Q: What does DFT (r2SCAN) give for Ni substituting for Cu in CoCu2Al4 (C2/m) (1 in 10)?
A: The density of states within about 0.4 eV of the Fermi energy is 0.498 states/eV per atom.